{"compound": "InGaZnO4 (amorphous, quench rate = 270 K/ps)", "system": "Zn atom (bonded to 4 O; 3.92 Å from the defect) at an O vacancy (charge +2; the missing O was bonded to 1 In and 2 Ga; nearest metals Ga at 2.1 Å, In at 2.2 Å, Ga at 2.4 Å, Zn at 3.0 Å and Ga at 3.0 Å)", "method": "r²SCAN", "remark": "such values missed their lab check; a learned potential made the glass; includes a lasting rearrangement of the glass; the sign means little, as η is near 1", "C_Q(⁶⁷Zn) [MHz]": -22.5, "electric-field-gradient (EFG) asymmetry η": 0.95}